H interstitial in amorphous In-Al-O (In:Al = 2:1), site-averaged value; DFT (r2SCAN) (remark: a learned potential made the glass; not checked against measurements; some of its traps are shallow in r2SCAN, and may ionise in a larger cell); energy difference at charge -1 (hydroxyl next to two trapped electrons minus hydride): -0.44 eV
interstitial H in amorphous In-Al-Zn-O with an In:Al:Zn atomic ratio of 3:1:2, site-averaged value; DFT (r2SCAN) (remark: a learned potential made the glass; not checked against measurements; some of its traps are shallow in r2SCAN, and may ionise in a larger cell); energy difference at charge -1 (hydroxyl next to two trapped electrons minus hydride): -0.49 eV